First-principles data

According to r²SCAN, an O atom (bonded to 1 In, 1 Ga and 1 Zn at 1.87 to 2.09 Å) in a-InGaZnO4 (low density, 5.53 g/cc) (pristine structure from quench run 1) (remark: such values missed their lab check; a learned potential made the glass) has an electric quadrupole coupling constant C_Q of the O-17 nucleus of 3.94 MHz and a ηQ of 0.58.